Simulation summary

Calculations on CaCo3O(PO4)3 (P21/m, #11) with r²SCAN+U yield an electron density of states mass of 11 m_e, an effective density of conduction states at 300 K of 8.6e+20 per cm³, a distance to the next conduction band of its spin of 0.06 eV, a hole mass of 2.5 m_e, a hole density of states mass of 7.7 m_e and an effective density of valence states at 300 K of 5.4e+20 per cm³.

Calculations on TlPbSbCl6 (P-31c, #163) with r²SCAN+rVV10 yield an electron density of states mass of 0.78 m_e, an effective density of conduction states at 300 K of 1.7e+19 per cm³, a distance to the next conduction band of 0.15 eV, a hole mass of 0.83 m_e, a hole density of states mass of 0.79 m_e and an effective density of valence states at 300 K of 1.8e+19 per cm³.

With r2SCAN, we obtain for Ag3WO3F3 (R3, #146) an electron density of states mass of 0.69 m_e, an effective density of conduction states at 300 K of 1.4e+19 per cm³, a distance to the next conduction band of 1.50 eV, a hole mass of 3.5 m_e, a hole density of states mass of 12 m_e and an effective density of valence states at 300 K of 1e+21 per cm³.

With r2SCAN, we obtain for LiAgCuF6 (C2/c) an electron density of states mass of 7.3 m_e, an effective density of conduction states at 300 K of 5e+20 per cm³, a distance to the next conduction band of its spin of 0.08 eV, a hole mass of 4.5 m_e, a hole density of states mass of 3.6 m_e and an effective density of valence states at 300 K of 1.7e+20 per cm³.

Calculations on Ag2FeGeSe4 (Pmn21, #31) with r2SCAN yield an electron density of states mass of 0.41 m_e, an effective density of conduction states at 300 K of 6.7e+18 per cm³, a distance to the next conduction band of its spin of 0.25 eV, a hole mass of 2.8 m_e, a hole density of states mass of 5.0 m_e and an effective density of valence states at 300 K of 2.8e+20 per cm³.

With r2SCAN, we obtain for BaTi2O5 (C2/m, #12) an electron density of states mass of 1.1 m_e, an effective density of conduction states at 300 K of 2.8e+19 per cm³, a distance to the next conduction band of 0.18 eV, a hole mass of 4.4 m_e, a hole density of states mass of 5.8 m_e and an effective density of valence states at 300 K of 3.5e+20 per cm³.

With r²SCAN+rVV10, we obtain for C6H3KN2O4 (Cc, #9) an electron density of states mass of 2.9 m_e, an effective density of conduction states at 300 K of 1.2e+20 per cm³, a distance to the next conduction band of 0.00 eV, a hole mass of 9.8 m_e, a hole density of states mass of 12 m_e and an effective density of valence states at 300 K of 1e+21 per cm³.

Calculations on C28H16Br4N4 (P-1, #2) with r²SCAN+rVV10 yield an electron density of states mass of 3.3 m_e, an effective density of conduction states at 300 K of 1.5e+20 per cm³, a distance to the next conduction band of 0.05 eV, a hole mass of 5.2 m_e, a hole density of states mass of 4.0 m_e and an effective density of valence states at 300 K of 2e+20 per cm³.

Calculations on CsRb2K3Cl6 (C2/m, #12) with r²SCAN+rVV10 yield an electron density of states mass of 0.44 m_e, an effective density of conduction states at 300 K of 7.3e+18 per cm³, a distance to the next conduction band of 0.74 eV, a hole mass of 4.7 m_e, a hole density of states mass of 7.4 m_e and an effective density of valence states at 300 K of 5e+20 per cm³.

Calculations on C14H19ClO (P21/m, #11) with r²SCAN+rVV10 yield an electron density of states mass of 4.3 m_e, an effective density of conduction states at 300 K of 2.3e+20 per cm³, a distance to the next conduction band of 0.58 eV, a hole density of states mass of 24 m_e, an effective density of valence states at 300 K of 2.9e+21 per cm³ and a distance to the next valence band of 0.00 eV.

Calculations on Ba8As5Br (I-4, #82) with r²SCAN+rVV10 yield an electron density of states mass of 0.73 m_e, an effective density of conduction states at 300 K of 1.6e+19 per cm³, a distance to the next conduction band of 0.03 eV, a hole mass of 1.0 m_e, a hole density of states mass of 1.4 m_e and an effective density of valence states at 300 K of 4e+19 per cm³.

With r²SCAN+U, we obtain for LaCoAsO6 (C2, #5) an electron density of states mass of 7.0 m_e, an effective density of conduction states at 300 K of 4.6e+20 per cm³, a distance to the next conduction band of its spin of 0.75 eV, a distance to the conduction bottom of the other spin of 0.22 eV, a hole mass of 2.9 m_e and a hole density of states mass of 1.7 m_e.

With r²SCAN+rVV10, we obtain for C10H9NO5S (P-1, #2) an electron density of states mass of 6.6 m_e, an effective density of conduction states at 300 K of 4.3e+20 per cm³, a distance to the next conduction band of 0.04 eV, a hole mass of 22 m_e, a hole density of states mass of 16 m_e and an effective density of valence states at 300 K of 1.6e+21 per cm³.

Calculations on Tl2ReI2Br4 (C2/m, #12) with r²SCAN+rVV10 yield an electron density of states mass of 1.5 m_e, an effective density of conduction states at 300 K of 4.4e+19 per cm³, a distance to the next conduction band of its spin of 0.09 eV, a hole mass of 3.0 m_e, a hole density of states mass of 4.1 m_e and an effective density of valence states at 300 K of 2.1e+20 per cm³.

Calculations on ThP4O12 (P-1, #2) with r2SCAN yield an electron density of states mass of 21 m_e, an effective density of conduction states at 300 K of 2.4e+21 per cm³, a distance to the next conduction band of 0.00 eV, a hole mass of 13 m_e, a hole density of states mass of 11 m_e and an effective density of valence states at 300 K of 8.6e+20 per cm³.

Calculations on MgSO3 (P21/c, #14) with r2SCAN yield an electron density of states mass of 5.9 m_e, an effective density of conduction states at 300 K of 3.6e+20 per cm³, a distance to the next conduction band of 0.00 eV, a hole mass of 3.9 m_e, a hole density of states mass of 5.1 m_e and an effective density of valence states at 300 K of 2.9e+20 per cm³.

Calculations on TlFeBr4 (Pnna, #52) with r²SCAN+U+rVV10 yield an electron density of states mass of 9.5 m_e, an effective density of conduction states at 300 K of 7.4e+20 per cm³, a distance to the next conduction band of its spin of 0.00 eV, a hole mass of 4.1 m_e, a hole density of states mass of 4.8 m_e and an effective density of valence states at 300 K of 2.6e+20 per cm³.

With r2SCAN, we obtain for CaBi3O(PO4)3 (P21/m, #11) an electron density of states mass of 2.0 m_e, an effective density of conduction states at 300 K of 7.1e+19 per cm³, a distance to the next conduction band of 0.76 eV, a hole mass of 2.4 m_e, a hole density of states mass of 4.1 m_e and an effective density of valence states at 300 K of 2.1e+20 per cm³.

With r²SCAN+rVV10, we obtain for Cs3RbAu2H6 (P-3m1, #164) an electron density of states mass of 1.9 m_e, an effective density of conduction states at 300 K of 6.5e+19 per cm³, a distance to the next conduction band of 0.21 eV, a hole mass of 0.86 m_e, a hole density of states mass of 1.3 m_e and an effective density of valence states at 300 K of 3.8e+19 per cm³.

Calculations on LaScO2S (P4mm, #99) with r2SCAN yield an electron density of states mass of 1.5 m_e, an effective density of conduction states at 300 K of 4.8e+19 per cm³, a distance to the next conduction band of 0.89 eV, a hole mass of 1.2 m_e, a hole density of states mass of 2.2 m_e and an effective density of valence states at 300 K of 8.3e+19 per cm³.

Calculations on C10H8Cl2Cu2N2 (P-1, #2) with r²SCAN+rVV10 yield an electron density of states mass of 9.1 m_e, an effective density of conduction states at 300 K of 6.9e+20 per cm³, a distance to the next conduction band of 0.03 eV, a hole density of states mass of 18 m_e, an effective density of valence states at 300 K of 1.9e+21 per cm³ and a distance to the next valence band of 0.15 eV.

With r2SCAN, we obtain for Yb6IrO12 (R-3, #148) an electron density of states mass of 6.7 m_e, an effective density of conduction states at 300 K of 4.4e+20 per cm³, a distance to the next conduction band of its spin of 0.00 eV, a distance to the conduction bottom of the other spin of 3.15 eV, a hole mass of 3.9 m_e and a hole density of states mass of 2.6 m_e.

Calculations on KAgH2 (I-42d, #122) with r2SCAN yield an electron density of states mass of 1.2 m_e, an effective density of conduction states at 300 K of 3.1e+19 per cm³, a distance to the next conduction band of 0.22 eV, a hole mass of 0.59 m_e, a hole density of states mass of 0.62 m_e and an effective density of valence states at 300 K of 1.2e+19 per cm³.

With r2SCAN, we obtain for KCu2AsS3 (P-1) an electron density of states mass of 3.8 m_e, an effective density of conduction states at 300 K of 1.8e+20 per cm³, a distance to the next conduction band of 0.01 eV, a hole mass of 1.3 m_e, a hole density of states mass of 1.7 m_e and an effective density of valence states at 300 K of 5.3e+19 per cm³.

Calculations on BiRu2O6 (P-31m, #162) with r2SCAN yield an electron density of states mass of 2.4 m_e, an effective density of conduction states at 300 K of 9.2e+19 per cm³, a distance to the next conduction band of its spin of 0.00 eV, a hole mass of 11 m_e, a hole density of states mass of 19 m_e and an effective density of valence states at 300 K of 2.1e+21 per cm³.

With r2SCAN, we obtain for CsBaPaO4 (I4mm, #107) an electron density of states mass of 18 m_e, an effective density of conduction states at 300 K of 1.9e+21 per cm³, a distance to the next conduction band of 0.14 eV, a hole mass of 2.8 m_e, a hole density of states mass of 4.8 m_e and an effective density of valence states at 300 K of 2.6e+20 per cm³.

With r²SCAN+rVV10, we obtain for Ba2Sr2As2O (I4/mmm) an electron density of states mass of 0.32 m_e, an effective density of conduction states at 300 K of 4.6e+18 per cm³, a distance to the next conduction band of 1.29 eV, a hole mass of 0.38 m_e, a hole density of states mass of 0.86 m_e and an effective density of valence states at 300 K of 2e+19 per cm³.

Calculations on C15H9BF2O3 (P-1, #2) with r²SCAN+rVV10 yield an electron density of states mass of 8.3 m_e, an effective density of conduction states at 300 K of 6e+20 per cm³, a distance to the next conduction band of 0.18 eV, a hole mass of 12 m_e, a hole density of states mass of 9.1 m_e and an effective density of valence states at 300 K of 6.9e+20 per cm³.

With r²SCAN+U, we obtain for Sr2MnPdO6 (R-3m, #166) an electron density of states mass of 5.5 m_e, an effective density of conduction states at 300 K of 3.2e+20 per cm³, a distance to the next conduction band of its spin of 0.10 eV, a hole mass of 10 m_e, a hole density of states mass of 8.3 m_e and an effective density of valence states at 300 K of 6e+20 per cm³.

With r²SCAN+rVV10, we obtain for C9H13AgBr2N4S (P-1, #2) an electron density of states mass of 8.7 m_e, an effective density of conduction states at 300 K of 6.4e+20 per cm³, a distance to the next conduction band of 0.00 eV, a hole mass of 16 m_e, a hole density of states mass of 8.0 m_e and an effective density of valence states at 300 K of 5.7e+20 per cm³.

With r²SCAN+U, we obtain for Ba2Cu2FeF12 (P-1, #2) an electron density of states mass of 9.7 m_e, an effective density of conduction states at 300 K of 7.6e+20 per cm³, a distance to the next conduction band of its spin of 0.75 eV, a hole mass of 5.9 m_e, a hole density of states mass of 5.2 m_e and an effective density of valence states at 300 K of 3e+20 per cm³.

Calculations on Tb2OSeF2 (P63/m) with r2SCAN yield an electron density of states mass of 2.7 m_e, an effective density of conduction states at 300 K of 1.1e+20 per cm³, a distance to the next conduction band of 0.02 eV, a hole mass of 1.5 m_e, a hole density of states mass of 5.1 m_e and an effective density of valence states at 300 K of 2.9e+20 per cm³.